Calculated properties

Q: What does r2SCAN+rVV10 give for PbInNpBr₆ (P-31c)?
A: The energy above hull (E_hull) is 71 meV per atom, the E_coh is 3.49 eV atom⁻¹, the crystal density is 5.08 g/cm3 and the E_form (SOC) is -1.257 eV atom⁻¹.

Task: estimate the r²SCAN result for Mg₉Si₅ (P6₃/m).
Answer: Bader partial charge averaged over Mg sites 1.55 e and Bader partial charge averaged over Si sites -2.79 e

Q: What does r²SCAN give for Sr₂AuAl₄Si₃ (P-4m2)?
A: The plasma frequency is 4.28 eV, the rms electron group velocity at EF is 7.39 ×10⁵ m/s, the figure of merit ρ0λ is 22.4 ×10⁻¹⁶ Ω m², the ωp,min is 1.19 eV, the ωp,max is 5.17 eV and the resistivity scaling figure of merit ρλ for the best axis is 15.5 ×10⁻¹⁶ Ω m².

Q: What does HSE06 give for AcCuOsO₆ (P1)?
A: The computed energy band gap is 1.28 eV.

Q: What does r²SCAN give for Pu3PbH (Pm-3m)?
A: The imaginary part of the dielectric constant due to interband transitions at 3 eV is 13 and the imaginary part of the dielectric constant due to interband transitions at 5 eV is 7.5.

Q: What does r2SCAN+rVV10 give for KCaZnBr5 (C2/c)?
A: The Vzz(K) is 1.88 ×10²¹ V/m², the ηQ(K) is 0.32, the K NQCC (absolute value) is 2.75 MHz, the K NQR frequency ν_NQR (highest line) is 1.40 MHz, the Vzz(Ca) is -2.59 ×10²¹ V/m² and the ηQ(Ca) is 0.19.

Q: What does r²SCAN give for La2Au4Ga3Sb (P-4m2)?
A: The imaginary part of the dielectric constant due to interband transitions at 0.5 eV is 80, the imaginary part of the dielectric constant due to interband transitions at 0.75 eV is 36, the imaginary part of the dielectric constant due to interband transitions at 1 eV is 27, the imaginary part of the dielectric constant due to interband transitions at 1.25 eV is 20, the imaginary part of the dielectric constant due to interband transitions at 1.5 eV is 18 and the imaginary part of the dielectric constant due to interband transitions at 2 eV is 18.

Task: estimate the r²SCAN result for Sr₃N₂ (R-3).
Answer: real permittivity ε′ at 633 nm 6.4 and ε2 at 633 nm 5.4

Q: What does r2SCAN+rVV10 give for Cs₂NpO₂Se₂ (C2/m)?
A: The me* is 3.40 m_e.

Q: What does r²SCAN give for Ti₂IrAl (F-43m)?
A: The bulk elastic modulus is 180 GPa.

Task: estimate the r²SCAN result for Ta₈Mo (I4/mmm).
Answer: volume 17.7 Å3/atom

Task: estimate the r²SCAN result for Sr₂AgIn₆ (P-3m1).
Answer: ΔHf -0.40 eV atom⁻¹